Calculations on AgNa3S2 (Ibam) (+1% biaxial strain in the (001) plane, other dimensions held) with RPBE yield a mean electron mass of 0.37 m_e.
Calculations on melilite-type Ba2CdGe2O7 with DFT (LDA) yield a mean electron mass of 0.37 m_e.
With DFT (LDA), we obtain for a freestanding sheet of Ga5In3Se8 a mean electron mass of 0.15 m_e.
When TiO2 (anatase, I41/amd) is measured, the electron mass is 1 m_e (smallest effective mass, slightly oxygen-deficient). With AM05, we obtain for fluorite titanium dioxide (Fm-3m) a mean electron mass of 0.68 m_e.
Calculations on Al3AsP2 (P3m1) with DFT (PBEsol) yield a mean electron mass of 0.32 m_e.
Calculations on Ca3PH3 (Pm-3m) with DFT (PBE) yield a mean electron mass of 0.69 m_e.
With GFN1-xTB (tight binding), we obtain for AlB3N4 (Pmm2) (at 3 GPa) a mean electron mass of 1.14 m_e.
With DFT (LDA), we obtain for C5Si4Sn (I-4m2) a mean electron mass of 0.30 m_e.